Simulation summary

Formula  Symmetry  Case  Functional  Theoretical band gap [eV]  experimental value
Ba2MgP2  Cmc21  -  DFT-PBEsol  0.86  -
rhombohedral ZrSi5N8  R-3m  on the lattice of ZrGe5N8  DFT (r2SCAN)  1.52  -
triclinic Si3GeTe4I4  P1  -  GW (G0W0 from r2SCAN)  1.89  -
β-Ga2O3  C2/m  -1% uniaxial strain along [010]  LAK  3.34  unstrained Ga2O3 (C2/m): band gap 4.8 eV (approximate)
orthorhombic Al2In2N3P  Pmm2  -  hybrid DFT (HSE06)  0.00  -
tetragonal Pt2TiScCa  I-4m2  -  DFT-PBEsol  0.00  -
rhombohedral CaB2SiO6  R-3  -  mBJ  8.28  -
cubic NiScAs  F-43m  -  LDA (VWN)  0.48  -
hexagonal ZnKP  P-6m2  -  hybrid DFT (HSE06)  1.55  -
tetragonal TiHfSi  I4/mmm  -  HSE03  0.00  -
tetragonal PbTa2  I4/mmm  -2.4% biaxial strain in the (110) plane  M06-SX  0.00  -
chalcopyrite CuBSe2  -  +3% uniaxial strain along [110]  RS-DDH  2.15  -
Al2PSb  R3m  -  hybrid DFT (HSE06)  1.02  -
rhombohedral Zn4MgSe3Te2  R3m  -1% biaxial strain in the (0001) plane  RS-DDH+SOC  1.30  -
pyrophyllite dehydroxylate (Al2Si4O11)  -  +2.25% biaxial strain in the (001) plane  evGW@r2SCAN  8.27  -
hexagonal RhAu  P-6m2  -  DFT (r2SCAN)  0.00  -